First-principles data

We ran rVV10 on a 2D sheet of monoclinic Hf2 Se7 Te3 Zr3 (Cm, No. 8) (1L) and found that its energy of formation is -1.04 eV per atom.
We ran r2SCAN+D3(BJ) on a 2D sheet of tetragonal Br1 I1 O2 Y2 (P4mm, No. 99) (layer count 2) and found that its ionization potential is 6.50 eV.
When a neutral B-on-Al antisite in NdAl3B4O12 (R32) (40-atom cell) is calculated with PBEsol+SOC, the net spin moment of the cell is 5.904 μB, the largest spin moment on one atom is 2.788 μB and the largest orbital moment on one atom, in size is 1.872 μB.
When a substitutional Al impurity at the Pt site (next to 12 Pt) in cubic Pd1 Pt7 (Fm-3m, No. 225) (1 out of 28) is calculated with DFT-r2SCAN, the density of states within about 0.4 eV of the Fermi level is 1.328 states/eV per atom.
When monoclinic Ge2 Sb2 Se1 Te4 (Cm, No. 8) is calculated with DFT-r2SCAN, the lattice constant a is 13.39 Å, the lattice constant b is 5.995 Å and the lattice constant c is 9.460 Å.
We ran DFT-HSE06 on tetragonal Au3 Ge4 La2 Pd1 (P4mm, No. 99) and found that its density of states within about 0.4 eV of the Fermi level is 0.320 states/eV per atom.
We ran DFT-HSE06 on the (001) surface of LaNi4In6 (I-42m) (9.5 Å film) (remark: doubtful: it includes the strain energy of another functional's geometry) and found that its surface energy is 1.33 J/m².
We ran DFT-r2SCAN on the tetragonal Au2 Cu2 Sb1 Sn1(100) surface (I4mm, No. 107) (6.2 Å thick layer) and found that its work function is 4.57 eV.
When the monoclinic Hg1 P2(11-20) surface (Cm, No. 8) (8.3 Å thick layer) is calculated with r2SCAN+SOC (remark: doubtful), the work function is 4.81 eV.
When the AlB2-type MgB2(10-11) surface (P6/mmm, No. 191) (6.3 Å thick layer) is calculated with DFT-PBEsol, the surface energy is 2.11 J/m².
When the monoclinic Ag4 Cu1(001) surface (C2/c, No. 15) (9.2 Å thick layer) is calculated with HISS, the computed band gap is 0.00 eV.
We ran DFT (LDA) on tetragonal Al1 Sb1 (P42/mnm, No. 136) and found that its mean electron mass is 0.22 electron masses. Experimentally, Al1 Sb1 (F-43m) has an electron mass of 0.3 m_e (mean value).
When Se substituting for O (site 2 of 2) in KSrNb2O6 (Cmmm) (1 in 18) is calculated with OFR2 (remark: doubtful: it includes the strain energy of another functional's geometry), the substitution energy is 5.50 eV.
We ran DFT-PBEsol on tetragonal Br2 K2 O1 Rb2 (I4/mmm, No. 139) and found that its mean electron mass is 0.36 electron masses.
We ran MACE-MPA-0 (machine-learned potential) on cubic Ga1 Ir1 Ru1 V1 (F-43m, No. 216) and found that its bulk modulus is 243 GPa.
When hexagonal Au1 Cu1 Pt2 (P63/mmc, No. 194) is calculated with DFT-PBEsol, the bulk modulus is 226 GPa.
We ran DFT-r2SCAN on a substitutional Mn impurity at the Si site in orthorhombic Cu2ZnSiSe4 (1 out of 4) and found that its lattice constant a is 7.778 Å, its lattice constant b is 6.771 Å, its lattice constant c is 6.483 Å, its mean distance from the doped site to its 4 nearest neighbours is 2.438 Å and its change in volume per atom is 0.995 %.
When Sb substituting for Ag in Ag2HgSnSe4 (Pmn21) (1 in 8) is calculated with DFT-r2SCAN, the lattice constant a is 8.454 Å, the lattice constant b is 7.416 Å, the lattice constant c is 7.246 Å, the mean distance from the doped site to its 4 nearest neighbours is 2.765 Å and the change in volume per atom is 0.698 %.
When a substitutional P impurity at the Te site (site 1 of 3) in triclinic Mo4 Se5 Te3 (P1, No. 1) (1 out of 6) is calculated with DFT (LDA) (remark: doubtful: it includes the strain energy of another functional's geometry), the substitution energy is 0.44 eV.
When a substitutional Ta impurity at the vanadium site in orthorhombic Mg3 O4 V1 (Cmmm, No. 65) (1 out of 4) is calculated with DFT-PBEsol, the net spin moment of the cell is 0.042 μB and the largest spin moment on one atom is 2.120 μB.
We ran DFT (LDA) on a substitutional Pt impurity at the Ag site in triclinic Ag2 Au4 Pd5 (P-1, No. 2) (1 out of 6) and found that its density of states within about 0.4 eV of the Fermi level is 0.838 states/eV per atom.
When hexagonal Cr1 Mo1 N4 W2 (P-62m, No. 189) is calculated with DFT-PBEsol, the energy of formation is -0.49 eV per atom.
We ran DFT-r2SCAN on Ni substituting for Co in UCo (I213) (1 in 16) and found that its computed gap between filled and empty levels is 0.000 eV.
We ran PET-OMat-S (machine-learned potential) on monoclinic Al3 As1 Ga1 P1 Sb2 (Cm, No. 8) and found that its longitudinal speed of sound in a polycrystal is 5.011 km/s, its transverse speed of sound in a polycrystal is 2.866 km/s and its elastic Debye temperature is 320.2 K.